Simulation summary

| Crystal | Symmetry | Method | Lowest E_f (antisite pair) [eV] |
|---|---|---|---|
| cubic intermetallic IrSn2 | Fm-3m | r2SCAN meta-GGA | 2.79 |
| ZrMn6Ge6 | P6/mmm | r2SCAN meta-GGA | 2.47 |